Calculated properties

Formula, Symmetry, Theory, E_f [eV per atom]
Pb4SSeTe2, P2/m, PW91, -0.49